Calculated properties

GGA-PBEsol predicts that RbKNiF6 (space group F-43m) (remark: doubtful) has a hole eff. mass (directional harmonic avg.) of 9.268 m₀.
r²SCAN+rVV10 predicts that YScInN3 (space group I4mm) has a hole eff. mass (directional harmonic avg.) of 0.403 m₀.
GGA-PBE gives ZnSiN2 (space group R3m) a hole eff. mass (directional harmonic avg.) of 0.524 m₀, a shear modulus (VRH average) of 90.39 GPa, a Young's modulus (Voigt–Reuss–Hill average) of 229.9 GPa, a stiffness matrix element C11 of 313.6 GPa and a stiffness matrix element C12 of 109.5 GPa.
PBEsol+D3 predicts that PbSiCS (space group R3m) (remark: doubtful) has a hole eff. mass (directional harmonic avg.) of 0.733 m₀.
mBJ predicts that CsKGe2I6 (space group R3m) has a hole eff. mass (directional harmonic avg.) of 0.205 m₀.
LDA gives high-pressure rhombohedral KO3Cl a hole eff. mass (directional harmonic avg.) of 1.813 m₀.
PBE+U predicts that Li3In2CoO6 (space group C2/m) (remark: doubtful) has a hole eff. mass (directional harmonic avg.) of 1.880 m₀.
LDA predicts that a 2D sheet of MnP2SnSe6 has a hole eff. mass (directional harmonic avg.) of 0.747 m₀ and a max. atomic spin moment m_s of 3.974 μ_B.